According to DFT (LDA), MgCu2In [P63/mmc, #194] has a density of states within about 0.2 eV of the Fermi level of 0.280 states/eV per atom.